Simulation summary

At the r2SCAN meta-GGA level, SrCa3Au2P2 [Cm] shows an elastic-constant Debye temperature TD of 206.9 K. At the GGA-PBEsol level, In2Al2AsSb3 [P1] shows an elastic-constant Debye temperature TD of 242.8 K. According to r2SCAN meta-GGA, Au4Ag3In2 [C2/m, No. 12] has an elastic-constant Debye temperature TD of 132.6 K. At the r2SCAN meta-GGA level, Cs2AgPbBr6 [I4/m, No. 87] shows an elastic-constant Debye temperature TD of 148.3 K.